Simulation summary

compound, system, theory, remark, result
a-InZnO (In:Zn = 1:5), "O atom (of a hydroxyl; neighbours Zn at 1.97 Å (which has 4 O), Zn at 2.01 Å (4 O), Zn at 2.02 Å (4 O); H at 1.032 Å; 1.03 Å from the defect) at interstitial H (charge +1; as a hydroxyl; nearest metals Zn at 2.3 Å, Zn at 2.3 Å, Zn at 2.6 Å, Zn at 2.6 Å and Zn at 2.7 Å)", r²SCAN with a full core hole, such values missed their lab check; a learned potential made the glass, "ΔE_onset (O K-edge XAS, relative to the same atom without the defect) 2.04 eV; defect-induced shift of the same atom's O K-edge absorption centroid 1.43 eV"
a-InGaO (In:Ga = 2:1), "O atom (of a hydroxyl; neighbours Ga at 1.95 Å (which has 5 O), Ga at 2.03 Å (6 O), In at 2.32 Å (5 O); H at 0.994 Å; 0.99 Å from the defect) at interstitial H (charge +1; as a hydroxyl; nearest metals Ga at 2.5 Å, Ga at 2.6 Å, Ga at 2.6 Å, In at 2.8 Å and In at 2.9 Å)", LAK with a full core hole on r²SCAN geometries, such values missed their lab check; a learned potential made the glass, "ΔE_onset (O K-edge XAS, relative to the same atom without the defect) 2.01 eV; defect-induced shift of the same atom's O K-edge absorption centroid 1.27 eV"
a-GaZnO (Ga:Zn = 5:1), "O atom (neighbours Ga at 1.81 Å (which has 4 O), Ga at 1.90 Å (3 O), Zn at 1.96 Å (4 O); 3.1 Å from the defect) at an O vacancy (charge 0; the missing O was bonded to 3 Ga; nearest metals Ga at 1.5 Å, Ga at 1.5 Å, Ga at 2.4 Å, Ga at 2.9 Å and Ga at 3.3 Å)", LAK with a full core hole on r²SCAN geometries, such values missed their lab check; a learned potential made the glass, "ΔE_onset (O K-edge XAS, relative to the same atom without the defect) -0.49 eV; defect-induced shift of the same atom's O K-edge absorption centroid 0.09 eV"
a-InGaO (In:Ga = 1:2), "O atom (neighbours Ga at 1.86 Å (which has 4 O), Ga at 1.87 Å (5 O), Ga at 1.91 Å (4 O); 3.06 Å from the defect) at an O vacancy (charge +2; the missing O was bonded to 2 Ga; nearest metals Ga at 1.9 Å, Ga at 2.7 Å, Ga at 2.8 Å, In at 2.8 Å and Ga at 3.1 Å)", LAK with a full core hole on r²SCAN geometries, such values missed their lab check; a learned potential made the glass, "ΔE_onset (O K-edge XAS, relative to the same atom without the defect) 0.16 eV; defect-induced shift of the same atom's O K-edge absorption centroid 0.39 eV"
a-InZnO (In:Zn = 1:3), O atom (of those within 4 Å) whose 1s level changes most at an O vacancy (charge 0), LAK with a full core hole on r²SCAN geometries, such values missed their lab check; a learned potential made the glass; most sites may ionize in a larger cell; some sites aren't minima in HSE06; some sites include a lasting rearrangement of the glass, "chemical shift of the O K absorption edge onset relative to the same atom with no defect (top of the range over 27 sites) 0.30 eV; 1σ dispersion of the change in onset position of the oxygen K absorption edge over 27 sites 0.27 eV; shift in the O K-edge absorption threshold from that of the same atom with no defect, average of the 3 sites with bonds to 2 indium and 2 zinc atoms -0.35 eV; shift in the O K-edge absorption threshold from that of the same atom with no defect, average of the 4 sites with bonds to 3 indium and 1 zinc atoms -0.46 eV; shift in the O K-edge absorption threshold from that of the same atom with no defect, average of the 11 sites with bonds to 1 indium and 3 zinc atoms -0.22 eV; O K-edge XAS onset shift versus the same atom in the defect-free cell, averaged over 7 sites with 4 Zn neighbours -0.11 eV"
amorphous phase of In-Ga-Zn-O with 3:1:2 cation stoichiometry, "O atom (of a hydroxyl; neighbours In at 2.14 Å (which has 6 O), In at 2.31 Å (6 O), In at 2.46 Å (6 O); H at 0.977 Å; 0.98 Å from the defect) at interstitial H (charge +1; as a hydroxyl; nearest metals In at 2.6 Å, In at 2.7 Å, In at 2.8 Å, Ga at 2.8 Å and In at 2.9 Å)", LAK with a full core hole on r²SCAN geometries, such values missed their lab check; a learned potential made the glass, "ΔE_onset (O K-edge XAS, relative to the same atom without the defect) 2.19 eV; defect-induced shift of the same atom's O K-edge absorption centroid 1.11 eV"
a-GaZnO (Ga:Zn = 1:1), "O atom (neighbours Ga at 1.81 Å (which has 4 O), Zn at 1.87 Å (4 O), Zn at 2.07 Å (5 O); 2.63 Å from the defect) at an O vacancy (charge +2; the missing O was bonded to 2 Ga and 2 Zn; nearest metals Ga at 2.2 Å, Zn at 2.4 Å, Zn at 2.5 Å, Ga at 2.6 Å and Ga at 3.2 Å)", r²SCAN with a full core hole, such values missed their lab check; a learned potential made the glass, "ΔE_onset (O K-edge XAS, relative to the same atom without the defect) -0.58 eV; defect-induced shift of the same atom's O K-edge absorption centroid -0.26 eV"
a-InZnO (In:Zn = 5:1), "O atom (neighbours In at 2.12 Å (which has 5 O), In at 2.19 Å (4 O), In at 2.33 Å (5 O), Zn at 2.37 Å (4 O); 2.43 Å from the defect) at an O vacancy (charge +2; the missing O was bonded to 3 In; nearest metals In at 2.3 Å, In at 2.5 Å, In at 2.8 Å, In at 3.2 Å and In at 3.2 Å)", LAK with a full core hole on r²SCAN geometries, such values missed their lab check; a learned potential made the glass, "ΔE_onset (O K-edge XAS, relative to the same atom without the defect) 0.27 eV; defect-induced shift of the same atom's O K-edge absorption centroid -0.45 eV"